Calculations on SnPtS₂Se₂ (space group Imm2) with DFT-HSE06 (remark: doubtful: it includes the strain energy of another functional's geometry) yield an E_f of -0.4 eV per atom. Calculations on LaYPt2 (space group Amm2) with MACE-MPA-0 (machine-learned potential) yield an E_f of -1.2 eV per atom. With MACE-MPA-0 (machine-learned potential), we obtain for BaCuSi₂P₃ (space group P2₁/m) an E_f of -0.5 eV per atom. With r²SCAN+D3(BJ), we obtain for Ge2Bi2Te3Se3 (space group Cm) an E_f of -0.3 eV per atom.